formula, method, interfacial work of separation [J m⁻²], closest atomic contact across the interface [angstrom], work function difference (CoSi2 minus Ru) [eV]
"cubic CoSi2(111) on a hexagonal Ru(0001) substrate, fit 2", r²SCAN+rVV10, 4.28, 2.28, 0.0966